formula, symmetry, theory, avg. Bader vol. (Ba) [Å3], avg. Bader vol. (Sc) [Å3], avg. Bader vol. (Bi) [Å3], avg. Bader vol. (S) [Å3]
Ba2Bi2SSc2, "I4/mmm, No. 139", r2SCAN+rVV10, 32.2, 13.0, 51.4, 25.3